crystal	symmetry	functional	magnetic moment [μ_B/atom]
CsIn₃	No. 119	r2SCAN	0.00
ZnIn₃	No. 166	r2SCAN	0.00
La2OSeF2	R-3m	r²SCAN+rVV10	0.00
LiTlSb	No. 216	r2SCAN	0.00
NaMgHg₂	No. 123	r2SCAN	0.00
CsLiO	No. 139	r²SCAN+U	0.00
BaSi	Cmcm	r²SCAN+rVV10	0.00
ordered Rb₀.₅Na₀.₅Br	No. 166	r²SCAN+rVV10	0.00
Pd₃Bi₂Se₂	No. 12	r2SCAN	0.00
Li₇O₂BrCl₂	No. 139	r2SCAN	0.00
CaY₂O₄	No. 227	r2SCAN	0.00
Ra₂LuAsO₆	No. 225	r2SCAN	0.00